First-principles data

At the HSE06 at r2SCAN's lattice level, C on O's site next to Y on Hf's site in monoclinic HfO2 in P21/c (charge 0, at a 3-fold site of O, C1 symmetry, local vibrational mode: the only one) (remark: its lab check passed, but had no case like this) shows a harmonic wavenumber of 911 cm⁻¹. According to r2SCAN+rVV10, the band of the symmetric C-H stretch of CH3 bonded to C (one mode per cell) at the reacting site after the step Si-H* + Hf(NEtMe)4 → Si-NEtMe* + HfH(NEtMe)3 on H–Si(100)(2×1) with one Si–H bond per dimer atom (simulation cell of 1.2 nm²) (remark: the product may have lower forms) has a harmonic wavenumber of 3018 cm⁻¹, a Morse-estimated fundamental ν_01 of 2890 cm⁻¹ and a harmonic frequency of the deuterated isotopologue (D replacing H) of 2169 cm⁻¹. At the r2SCAN level, C on Si's site next to Mg on Si's site in beta-Si3N4 in P63/m (charge -2, C1 symmetry, further mode above the host's phonon bands: the highest of 2, largest on an N with 2 Si as neighbours) (remark: further local modes may be missing) shows a harmonic wavenumber of 1217 cm⁻¹. At the rev-vdW-DF2 level, the band of the bend of NH bonded to two Si (one mode per cell) at the reacting site after the step N-H* + SiMe3(NMe2) → N-SiMe3* + HNMe2 on α-cristobalite SiO₂(101) surface with 4.9 NH₂/nm² (simulation cell of 1.6 nm²) (remark: such values missed their lab check in r2SCAN+rVV10; one of several forms of this termination; the product may have lower forms) shows a harmonic wavenumber of 1196 cm⁻¹. According to HSE06 at r2SCAN's lattice, Bᵢ in 4H-SiC (4H polytype, charge +3, C3v symmetry, local vibrational mode: the highest of 2, in a phonon gap) (remark: its lab check passed, but had no case like this) has a harmonic wavenumber of 666 cm⁻¹. According to HSE06 at r2SCAN's lattice, interstitial F next to interstitial H in zinc-blende SiGe in F-43m (an ordered alloy, charge 0, C3v symmetry, local vibrational mode: the highest of 5, mainly a stretch of Ge-H) (remark: rough, as the stretch pulls hard on its neighbours) has a harmonic mode frequency ω (64-site supercell, Brillouin zone sampled at one point) of 1998 cm⁻¹. At the r2SCAN level, F_O–N_O in alpha-Al₂O₃ (charge 0, C1 symmetry, local vibrational mode: the only one) (remark: its lab check passed, but had no case like this) shows a harmonic wavenumber of 935 cm⁻¹ and a ν̃_harm (¹⁴N → ¹⁵N at the defect's N) of 913 cm⁻¹.